* LiZrPtIn (space group #216), temperature: 300: DFT-r2SCAN lattice contribution to the c-axis thermal conductivity at 300 K from Boltzmann transport theory at the r2SCAN level 8.74 W/m·K
* PbW2Re2O12 (space group #69): DFT-r2SCAN theoretical Eg 0.0 eV
* Ag2HgGeS4 (space group #121): DFT-r2SCAN crystal density 5.53 g/cc, ΔE vs. competing phases 11 meV atom⁻¹, energy of cohesion 3.03 eV atom⁻¹; vs observed: Ag2HgGeS4 (orthorhombic): density 5.629 g/cm³ (calculated from X-ray cell)
* BAsO3 (space group Cc): DFT-r2SCAN crystal density 3.20 g/cc, energy of cohesion 5.37 eV atom⁻¹
* Th2SBr2 (space group #166): r2SCAN+rVV10 formation energy -1.8 eV atom⁻¹
* MgAg4Cd3 (space group Im-3m), start: r²SCAN: G0W0 from r2SCAN excited-electron lifetime at 2 eV from one-shot GW 19.7 fs, inelastic mean free path (IMFP) of 2 eV electrons from G₀W₀ 18.2 nm, G0W0 hole lifetime at 2 eV 10.8 fs, hot-hole inelastic mean free path λh at 2 eV from one-shot GW 12.5 nm, inelastic mean free path (IMFP) of 5 eV electrons from G₀W₀ 4.8 nm
* (001) aluminum arsenide surface (space group #55): DFT-r2SCAN surface formation energy 0.8 J/m²
* (100) CsAuSi2Cl6 surface (space group #205): DFT-r2SCAN surface formation energy 0.1 J/m²
* (01-12) MgBe3B2N2 surface (space group #160): DFT-r2SCAN surface formation energy 1.9 J/m²
* Ti2Ni2Sn (space group P42/mnm): DFT-r2SCAN hyperbolic bandwidth 0.00 eV, chroma C* 3, CIELAB L* 80, color coordinate a* 2, CIELAB b* 2, minimum plasma frequency over polarization directions 1.84 eV
* SrZnSnBi (space group I4/mmm): DFT-r2SCAN formation energy -0.4 eV atom⁻¹
* Ti5Pt5AlGe2Si2 (space group #119): DFT-r2SCAN crystal density 9.22 g/cc, ΔE vs. competing phases 31 meV atom⁻¹, energy of cohesion 5.81 eV atom⁻¹, DOS at the Fermi level 0.45 per eV per atom
* CuAu2TaTe4 (space group #111), temperature: 600, carriers: electrons, doping: 19: DFT-r2SCAN best-to-worst-axis S²σ ratio at 600 K from AMSET, at the electron concentration that maximizes the best-axis S²σ 2.1, zT_max (n-type, 600 K, assumed κ_lat) 0.86, deformation potential constant E1 for electrons 1.6 eV, high-frequency dielectric constant used as input to AMSET 9.0, low-frequency dielectric constant used as input to AMSET 9.7, effective phonon energy for polar optical scattering 11 meV
* Ag2Mo3Te6 (space group #12): r2SCAN+rVV10 crystal density 8.02 g/cc, energy of cohesion 3.69 eV atom⁻¹, DOS at the Fermi level 0.162 per eV per atom
* SrZrN2 (space group R-3m): DFT-r2SCAN K0 162 GPa
* Hf2ZnGe2As2 (space group #115), spin-orbit: if heavy: Ziman's formula (on r2SCAN's electron-phonon coupling, with PBEsol's spin-orbit correction) phonon-limited TCR at 300 K (r2SCAN, including any SOC correction) 0.369 % per K